Computed values

Crystal	Symmetry	System	Method	Remark	Result
chalcopyrite AgInS2	I-42d	-3% biaxial strain in the (001) plane	PET-OMat-S (machine-learned potential)	-	E(ε) − E(0) 6.369 meV atom⁻¹; ⟨σ_∥⟩ (tension positive) -1.357 GPa
CrB3	R-3m	-	r2SCAN meta-GGA	-	ΔE_f -0.2 eV/atom
HgCd2MgTe4	P-42m	at 4 GPa	r2SCAN meta-GGA	-	cell volume per atom 32 A^3/atom
CdCaSrTeO6	Cm	-	AM05	-	harmonic mean of the directional hole effective masses 1.489 m0
Mn2N	P63/mmc	-	GGA-PBEsol	-	average DOS within approximately ±0.2 eV of the Fermi level 0.858 states/eV per atom
PbRhZrLi	F-43m	-	PET-MAD-S 1.6 (machine-learned potential)	without LO-TO splitting	highest optical phonon frequency at Γ 342 1/cm
CuRuSrSi2	I-4m2	-	HSE06 hybrid DFT	doubtful: it includes the strain energy of another functional's geometry	ΔE_f -0.4 eV/atom
Ni5Al3	Cmmm	+3% biaxial strain in the (010) plane	GGA-PBEsol	without LO-TO splitting	highest optical phonon frequency at Γ 375 1/cm